tetragonal Cr2 La2 O7 Sr1 [I4/mmm] / r2SCAN+U shifted to the HSE06 gap / onset of direct absorption at 1 per μm: 4.19 eV / calculated onset above band gap: 0.75 eV / onset of direct absorption at 10 per μm: 4.86 eV / direct absorption at 589 nm: 0.00 per μm / efficiency of an ideal solar cell 0.5 μm thick by direct absorption: 0.1 %